formula, method, result
SiHCl adsorbed on Rh(111), rev-vdW-DF2, minimum adsorbate–surface Si–Rh distance 2.29 Å; minimum adsorbate–surface Cl–Rh distance 2.49 Å; Si–H bond distance in the adsorbate 1.50 Å; Si–Cl bond distance in the adsorbate 2.21 Å
"SiCl₂I on Si-terminated RhSi(011) (MnP prototype, axes b < a < c)", rev-vdW-DF2, minimum adsorbate–surface Si–Rh distance 2.31 Å; minimum adsorbate–surface I–Si distance 2.72 Å; longest Cl–Si bond in the adsorbed species 2.13 Å; Si–I bond distance in the adsorbate 2.69 Å
Si adatom on Al/Rh-terminated RhAl(110), rev-vdW-DF2, minimum adsorbate–surface Si–Rh distance 2.30 Å; minimum adsorbate–surface Si–Al distance 2.82 Å